Computed values

compound & system & method & remark & result \\
\hline
amorphous SiO2 with 4.1 OH per nm² & reaction [C2F3O2]* + Ru(tmm)(CO)3 → [C2F3O2]Ru(tmm)(CO)2* + CO (Ru(tmm)(CO)3 = tricarbonyl(trimethylenemethane)ruthenium) at a full inhibitor layer of CF3COOH (bound by CF3COOH + OH* → C2O2F3* + H2O; 3.4 per nm²), less one molecule per cell,, 1.45 nm² cell & rev-vdW-DF2//r2SCAN+rVV10 & not checked against measurements; an unconfirmed saddle; one patch of a glass that a learned potential made; the slab has a lower form & apparent activation energy relative to the separated reactants 1.32 eV; E$_{a}$ from the adsorbed state 1.85 eV \\
bare W(110) & reaction Ru(EtCp)2 → Ru(EtCp)* + EtCp* (Ru(EtCp)2 = bis(ethylcyclopentadienyl)ruthenium) at a full inhibitor layer of ethanol (bound by EtOH → C2H5O* + ½ H2; 6.7 per nm²), 1.48 nm² cell & r2SCAN+rVV10 & not checked against measurements; from a constrained structure, not a true saddle; the inhibitors move aside, over an unknown barrier & apparent activation energy relative to the separated reactants 6.80 eV; E$_{a}$ from the adsorbed state 7.46 eV; ΔE‡ shift of the TS level by the inhibitor (inhibited − uninhibited, best site on each) 10.22 eV \\